formula & case & method & remark & average interatomic distance in the bonds that stretch [Å] & longitudinal Cartesian force constant between the bonded atoms [eV/Å²] \\
\hline
hydroxylated α-cristobalite SiO$_{2}$(101) (single silanols, 4.9 OH/nm²) & band of the O-H stretch of OH bonded to Si (one mode per cell) at the reacting site before the step Mg-O-H* + HfCl4 → Mg-O-HfCl3* + HCl (earlier: MgCp2 binds at O-H and loses Cp as CpH, then H2O replaces the grafted group's Cp with OH, releasing CpH), 1.6 nm² cell & r2SCAN+rVV10 & other bonds also changed, which the equation doesn't show & 0.964 & 48.9 \\